| Compound | Space group | System | Theory | Remark | Result | expt. |
|---|---|---|---|---|---|---|
| TiNbB₂(010) slab | Amm2 | 6.5-Å-thick slab | r2SCAN+rVV10+SOC | doubtful: it includes the strain energy of another functional's geometry | surface energy σ 3.99 J m⁻² | - |
| Cs2NaBr3 | P-3m1 | (11-20) surface, 9.5 Å film | HSE06@PBE | - | computed direct gap E_g,dir 4.975 eV | - |
| W₂MoN₃ | P-6m2 | neutral interstitial C, 24-atom supercell, elemental reference states | PET-OMat-S (machine-learned potential) | - | formation energy 3.00 eV | - |
| Sn4S5Te3 | Pm | - | PBE+D3(BJ) | - | heat of formation -0.33 eV atom⁻¹ | - |
| MnSe₂ | Pa-3 | neutral interstitial H, periodic cell with 24 atoms | DFT-PBEsol | not the ground state | max. displacement of host atoms 0.069 Å | - |
| Mo | Im-3m | substitutional Sn impurity, 1/32 substitution | DFT (r2SCAN) | - | electronic DOS in a window of about ±0.4 eV centered on the Fermi energy 0.562 states/eV per atom | - |
| Ti₇CrCN₃ | C2 | - | MACE-MPA-0 (machine-learned potential) | - | B_0 162 GPa | - |
| CdMnTe₂ | Cmmm | I substituting for Te (next to 4 Cd and 2 Mn), 1/16 substitution | DFT (LDA) | doubtful: it includes the strain energy of another functional's geometry | energy of substitution -0.80 eV | - |
| hexagonal WSi₂(0001) slab | P6₄22 | 11.1-Å-thick slab | r2SCAN+D3(BJ) | - | surface energy σ 2.52 J m⁻² | - |
| heideite (FeTi₂S₄) | - | - | DFT-PBE | - | electronic DOS in a window of about ±0.2 eV centered on the Fermi energy 0.640 states/eV per atom; spin polarisation near the Fermi level -64.94 %; maximum site-projected spin moment 2.440 Bohr magnetons | - |
| cotunnite-type BaH₂ | - | Sr substituting for Ba, 1/8 substitution | PBE0 | - | computed widest DOS gap near the Fermi level E_F 4.464 eV; computed E_LUMO − E_HOMO 4.464 eV | - |
| In₂BAs₃ | P3m1 | Zn substituting for B, 1 in every 4, with +3% equibiaxial strain parallel to (0001) in the ordered crystal's frame | revPBE | doubtful: it includes the strain energy of another functional's geometry | energy of substitution -2.39 eV | - |
| CuHFCl | R3m | Co substituting for Cu, 1 in every 8, with -1% equibiaxial strain parallel to (0001) in the ordered crystal's frame | PBE0 | - | computed E_LUMO − E_HOMO 2.587 eV; total spin moment m_s of the cell 2 Bohr magnetons; maximum site-projected spin moment 1.874 Bohr magnetons | - |
| NbSiC₂ | P6₃mc | neutral C vacancy defect (next to 3 Nb and 1 Si), 32-atom supercell, elemental reference states | DFT-PBE | - | formation energy 0.72 eV | - |
| CsI | Fm-3m | (001) surface, 11.7 Å film | DFT (LDA) | - | electron affinity (EA) 1.76 eV | CsI (Pm-3m): electron affinity = 0.1 eV |
| GeSiCSn | P3m1 | neutral antisite Ge on the Sn sublattice, 36-atom supercell, elemental reference states | DFT (LDA) | - | formation energy 0.21 eV | - |